Relaxed structures from a DFT study of the gas-phase protolysis WH2Cp2 + PH3 → WH(PH2)Cp2 + H2

They can include metastable forms and fragments. Learned potentials proposed many of the starting structures.

An intermediate (10 C, 15 H, 1 P and 1 W atoms, singlet), relaxed in ωB97X-D3(BJ):
27
pbc="F F F"
W -0.412 0.194 -0.403
C 1.68 -1.904 0.879
H 1.562 -2.322 1.882
C 0.689 -1.909 -0.126
H -0.145 -2.612 -0.161
C 1.233 -1.181 -1.266
H 0.944 -1.358 -2.303
C 2.562 -0.797 -0.89
H 3.232 -0.198 -1.512
C 2.835 -1.246 0.402
H 3.731 -1.029 0.984
C -2.655 -0.205 -0.038
H -3.187 -1.057 -0.454
C -2.527 1.086 -0.636
H -2.934 1.383 -1.599
C -1.809 1.926 0.264
H -1.556 2.972 0.105
C -1.484 1.155 1.414
H -0.944 1.498 2.294
C -1.997 -0.159 1.222
H -1.878 -0.993 1.913
H -1.061 -1.01 -1.413
H -0.76 0.564 -2.003
P 1.446 1.268 1.102
H 0.151 1.653 -1.017
H 2.408 1.708 0.164
H 0.876 2.573 1.197
